First-principles data

LAK on r²SCAN geometries run on amorphous indium gallium zinc oxide with an atomic ratio of In:Ga:Zn = 2:1:1, O atom (bonded to 2 In and 2 Ga; to 1 In and 2 Ga without the defect; 3.04 Å from the defect) at an O vacancy holding one H (charge +1; as H on metal; the missing O was bonded to 1 In, 1 Ga and 2 Zn; nearest metals In at 1.9 Å, Zn at 2.0 Å, Zn at 2.1 Å, Ga at 2.2 Å and Ga at 3.6 Å) (remark: such values missed their lab check; a learned potential made the glass) finished: quadrupole coupling C_Q of ¹⁷O = 3.89 MHz
LAK on r²SCAN geometries run on amorphous indium gallium zinc oxide with an atomic ratio of In:Ga:Zn = 1:3:2, O atom (neighbours Ga at 1.86 Å (which has 4 O), Ga at 1.88 Å (4 O), Ga at 1.88 Å (4 O); 2.98 Å from the defect) at an O vacancy holding one H (charge +1; as H on metal; the missing O was bonded to 1 In, 1 Ga and 1 Zn; nearest metals Zn at 1.8 Å, In at 2.2 Å, Ga at 2.7 Å, Zn at 3.3 Å and Zn at 3.7 Å) (remark: such values missed their lab check; a learned potential made the glass) finished: quadrupole coupling C_Q of ¹⁷O = 5.26 MHz, field-gradient asymmetry η = 0.25
r2SCAN run on amorphous indium gallium zinc oxide with an atomic ratio of In:Ga:Zn = 1:3:6, O atom (bonded to 1 Ga and 2 Zn; 2.88 Å from the defect) at interstitial H (charge +1; as a hydroxyl; nearest metals Ga at 2.4 Å, Zn at 2.4 Å, Zn at 2.6 Å, Ga at 3.2 Å and Zn at 3.4 Å) (remark: such values missed their lab check; a learned potential made the glass) finished: quadrupole coupling C_Q of ¹⁷O = 4.86 MHz, field-gradient asymmetry η = 0.04
r²SCAN with semicore states run on amorphous InGaZnO4 of low density (5.24 g/cm³), O atom (bonded to 2 In and 1 Ga at 1.84 to 2.09 Å), defect-free, quenched sample 6 (remark: such values missed their lab check; a learned potential made the glass) finished: quadrupole coupling C_Q of ¹⁷O = 2.77 MHz
LAK on r²SCAN geometries run on amorphous indium gallium zinc oxide with an atomic ratio of In:Ga:Zn = 1:2:1, O atom (bonded to 1 In, 1 Ga and 1 Zn at 1.83 to 2.07 Å), sample 1, generated by quenching, no defect introduced (remark: such values missed their lab check; a learned potential made the glass) finished: quadrupole coupling C_Q of ¹⁷O = 4.09 MHz
LAK on r²SCAN geometries run on amorphous indium gallium zinc oxide with an atomic ratio of In:Ga:Zn = 2:1:2, O atom (of a hydroxyl; neighbours Zn at 1.94 Å (which has 4 O), Zn at 2.03 Å (4 O), In at 2.43 Å (6 O); H at 0.973 Å; 0.97 Å from the defect) at interstitial H (charge -1; as a hydroxyl; nearest metals Zn at 2.3 Å, In at 2.5 Å, Zn at 2.5 Å, In at 2.6 Å and Ga at 2.7 Å) (remark: such values missed their lab check; a learned potential made the glass; it may ionize in a larger cell; metals trap two of the electrons, and in HSE06 such forms are almost never as stable as charge +1; includes a lasting rearrangement of the glass) finished: quadrupole coupling C_Q of ¹⁷O = -6.09 MHz, field-gradient asymmetry η = 0.26
HSE06 on r²SCAN geometries run on amorphous indium-gallium oxide (3:1 In:Ga), O atom (bonded to 3 In; 1.88 Å from the defect) at interstitial H (charge +1; as a hydroxyl; nearest metals Ga at 2.4 Å, In at 2.5 Å, Ga at 2.5 Å, In at 2.6 Å and In at 3.3 Å) (remark: such values missed their lab check; a learned potential made the glass) finished: quadrupole coupling C_Q of ¹⁷O = 4.23 MHz
r2SCAN run on amorphous indium gallium zinc oxide with an atomic ratio of In:Ga:Zn = 5:1:6, O atom (bonded to 1 In and 2 Zn; 3.17 Å from the defect) at an O vacancy (charge 0; the missing O was bonded to 3 In and 1 Zn; nearest metals In at 1.5 Å, Zn at 1.8 Å, In at 2.3 Å, In at 2.9 Å and Zn at 3.3 Å) (remark: such values missed their lab check; a learned potential made the glass) finished: quadrupole coupling C_Q of ¹⁷O = -3.34 MHz, field-gradient asymmetry η = 0.86
LAK on r²SCAN geometries run on amorphous indium gallium zinc oxide with an atomic ratio of In:Ga:Zn = 3:1:2, O atom (neighbours Ga at 1.95 Å (which has 5 O), In at 2.05 Å (5 O), In at 2.15 Å (6 O), In at 2.35 Å (4 O); 2.9 Å from the defect) at an O vacancy (charge 0; the missing O was bonded to 3 In and 1 Zn; nearest metals Zn at 1.6 Å, In at 1.9 Å, In at 2.5 Å, In at 2.9 Å and In at 3.1 Å) (remark: such values missed their lab check; a learned potential made the glass; it may ionize in a larger cell) finished: quadrupole coupling C_Q of ¹⁷O = 2.15 MHz, field-gradient asymmetry η = 0.71
HSE06 on r²SCAN geometries run on amorphous gallium-zinc oxide (5:1 Ga:Zn), O atom (bonded to 3 Ga; 3.01 Å from the defect) at an O vacancy holding two H (charge +2; as one H on metal and a hydroxyl; the missing O was bonded to 2 Ga and 2 Zn; nearest metals Ga at 1.8 Å, Zn at 2.2 Å, Ga at 2.3 Å, Zn at 2.5 Å and Ga at 3.2 Å) (remark: such values missed their lab check; a learned potential made the glass) finished: quadrupole coupling C_Q of ¹⁷O = 6.04 MHz
r2SCAN run on amorphous indium gallium zinc oxide with an atomic ratio of In:Ga:Zn = 1:1:2, O atom (bonded to 1 In, 1 Ga and 2 Zn; 2.72 Å from the defect) at an O vacancy holding one H (charge +1; as H on metal; the missing O was bonded to 1 In and 3 Zn; nearest metals Zn at 1.8 Å, In at 2.1 Å, Zn at 2.3 Å, Zn at 2.5 Å and Zn at 3.6 Å) (remark: such values missed their lab check; a learned potential made the glass) finished: quadrupole coupling C_Q of ¹⁷O = 3.25 MHz, field-gradient asymmetry η = 0.20
LAK on r²SCAN geometries run on amorphous indium gallium zinc oxide with an atomic ratio of In:Ga:Zn = 2:3:1, O atom (bonded to 1 In, 1 Ga and 2 Zn; 3.52 Å from the defect) at interstitial H (charge +1; as a hydroxyl; nearest metals Ga at 2.4 Å, Ga at 2.5 Å, Ga at 2.8 Å, Ga at 2.8 Å and In at 3.2 Å) (remark: such values missed their lab check; a learned potential made the glass) finished: quadrupole coupling C_Q of ¹⁷O = 3.02 MHz
r2SCAN run on amorphous indium gallium zinc oxide with an atomic ratio of In:Ga:Zn = 10:1:1, O atom (bonded to 3 In at 2.06 to 2.19 Å), sample 1, generated by quenching, no defect introduced (remark: such values missed their lab check; a learned potential made the glass) finished: quadrupole coupling C_Q of ¹⁷O = 1.99 MHz, field-gradient asymmetry η = 0.72
LAK on r²SCAN geometries run on amorphous In-Ga oxide (In:Ga = 1:1), O atom (neighbours Ga at 1.81 Å (which has 4 O), Ga at 1.83 Å (4 O), In at 2.19 Å (6 O); 1.63 Å from the defect) at an O vacancy (charge +2; the missing O was bonded to 1 In and 3 Ga; nearest metals In at 2.0 Å, Ga at 2.3 Å, Ga at 2.5 Å, Ga at 2.6 Å and Ga at 2.9 Å) (remark: such values missed their lab check; a learned potential made the glass) finished: quadrupole coupling C_Q of ¹⁷O = 4.06 MHz, field-gradient asymmetry η = 0.73
r²SCAN with semicore states run on amorphous indium-zinc oxide (1:5 In:Zn), O atom (bonded to 1 In and 3 Zn at 1.99 to 2.16 Å), sample 1, generated by quenching, no defect introduced (remark: such values missed their lab check; a learned potential made the glass) finished: quadrupole coupling C_Q of ¹⁷O = 3.99 MHz
LAK on r²SCAN geometries run on amorphous Ga-Zn oxide (Ga:Zn = 1:2), O atom (bonded to 4 Zn at 1.93 to 2.02 Å), defect-free, quenched sample 2 (remark: such values missed their lab check; a learned potential made the glass) finished: quadrupole coupling C_Q of ¹⁷O = -2.43 MHz